Calculated properties

[r²SCAN+rVV10] glassy GeSe2, reaction Ge-Se + HCl → Ge-Cl + H-Se of one molecule with one Ge-Se bond, one 2.38 Å bond taken as typical, in a 80° Ge–Se–Ge linkage with 4 Se on the attacked Ge and 2 Ge on the leaving-group Se, on reaching the transition state (remark: a learned potential made the glass; the highest of 2 saddles): partial-Hessian imaginary frequency (remaining host atoms fixed) = 254 cm⁻¹, distance of the departing selenium atom from the attacked germanium atom = 2.50 Å, distance between the attacked Ge and the Cl of the molecule = 2.57 Å, separation between the incoming molecule's Cl and the transferred H = 2.04 Å, Se(leaving)–H(transferred) distance = 1.54 Å
[r2SCAN] amorphous GaZnO_x (Ga/Zn = 2/1), Zn atom (bonded to 4 O; 3.86 Å from the defect) at an O vacancy (charge +2; the missing O was bonded to 3 Ga; nearest metals Ga at 2.0 Å, Ga at 2.5 Å, Ga at 3.1 Å, Ga at 3.5 Å and Ga at 3.5 Å) (remark: such values missed their lab check; a learned potential made the glass): ⁶⁷Zn quadrupole coupling constant (C_Q) = 12.9 MHz, quadrupolar asymmetry parameter ηQ = 0.40